Calculated properties

r2SCAN+U predicts that Mn2O(PO4) [#2] has a 3d-projected electron count per Mn site in the occupied bands of 5.0, a DOS-weighted average of E − E_VBM over occupied Mn 3d states of -3.37 eV, a 3p-projected electron count per P site in the occupied bands of 1.0, a DOS-weighted average of E − E_VBM over occupied P 3p states of -6.44 eV, a 2p-projected electron count per O site in the occupied bands of 5.1 and a DOS-weighted average of E − E_VBM over occupied O 2p states of -4.17 eV.

r2SCAN+U gives NaCo(SO4)F·2H2O [#11] a 2p-projected electron count per O site in the occupied bands of 5.0, a DOS-weighted average of E − E_VBM over occupied O 2p states of -3.98 eV, a 2p-projected electron count per F site in the occupied bands of 5.8 and a DOS-weighted average of E − E_VBM over occupied F 2p states of -3.72 eV.

r2SCAN meta-GGA predicts that Ru3Zn [#187] has a 4d-projected electron count per Ru site in the occupied bands of 7.2, a centroid of the occupied Ru 4d PDOS (E_F = 0) of -3.24 eV, a 3d-projected electron count per Zn site in the occupied bands of 10 and a centroid of the occupied Zn 3d PDOS (E_F = 0) of -7.44 eV.

r2SCAN meta-GGA gives Y2Pd4Au3 [#12] a 4d-projected electron count per Y site in the occupied bands of 1.9, a centroid of the occupied Y 4d PDOS (E_F = 0) of -3.11 eV, a 4d-projected electron count per Pd site in the occupied bands of 9.4, a centroid of the occupied Pd 4d PDOS (E_F = 0) of -2.73 eV, a 5d-projected electron count per Au site in the occupied bands of 9.7 and a centroid of the occupied Au 5d PDOS (E_F = 0) of -4.58 eV.

r2SCAN meta-GGA gives Tb5O4(SeO3)2Cl3 [#12] a 5d-projected electron count per Tb site in the occupied bands of 1.2, a DOS-weighted average of E − E_VBM over occupied Tb 5d states of -2.45 eV, a 4p-projected electron count per Se site in the occupied bands of 2.1, a DOS-weighted average of E − E_VBM over occupied Se 4p states of -5.26 eV, a 3p-projected electron count per Cl site in the occupied bands of 5.5 and a DOS-weighted average of E − E_VBM over occupied Cl 3p states of -1.32 eV.

r2SCAN+U gives RbCrPuO6 [P21] a 5f-projected electron count per Pu site in the occupied bands of 5.0, a DOS-weighted average of E − E_VBM over occupied Pu 5f states of -0.99 eV, a 2p-projected electron count per O site in the occupied bands of 4.5 and a DOS-weighted average of E − E_VBM over occupied O 2p states of -3.09 eV.

r2SCAN+rVV10 gives Y3RuI3 [#11] a 4d-projected electron count per Y site in the occupied bands of 2.0, a centroid of the occupied Y 4d PDOS (E_F = 0) of -2.57 eV, a 4d-projected electron count per Ru site in the occupied bands of 7.5, a centroid of the occupied Ru 4d PDOS (E_F = 0) of -2.05 eV, a 5p-projected electron count per I site in the occupied bands of 5.3 and a centroid of the occupied I 5p PDOS (E_F = 0) of -4.65 eV.

r2SCAN meta-GGA predicts that La7Te [#63] has a 5p-projected electron count per Te site in the occupied bands of 4.2 and a centroid of the occupied Te 5p PDOS (E_F = 0) of -4.01 eV.